First-principles data

## tetragonal Ca2Pd3AuGa4 (space group #115), neutral palladium vacancy (V_Pd) (4-fold site), periodic cell with 30 atoms
DFT (PBEsol) results
average DOS within approximately ±0.4 eV of the Fermi level: 0.488 states/eV per atom

## monoclinic LaZn5Ga7 (space group #5), neutral zinc vacancy (V_Zn) (next to 7 Ga and 3 Zn), periodic cell with 26 atoms
DFT (PBEsol) results
average DOS within approximately ±0.4 eV of the Fermi level: 0.355 states/eV per atom

## Rh5Sn7 (space group I4mm), neutral Sn-on-Rh antisite (10-fold site), 36-atom cell
DFT (LDA) results
average DOS within approximately ±0.4 eV of the Fermi level: 0.364 states/eV per atom

## monoclinic Ta2CrS5Se (space group #8), bismuth on the selenium site (Bi_Se), 1 out of 4
r2SCAN+D3(BJ) results
average DOS within approximately ±0.4 eV of the Fermi level: 0.288 states/eV per atom
net spin magnetic moment per cell: 7.01 Bohr magnetons
largest on-site spin moment: 2.483 Bohr magnetons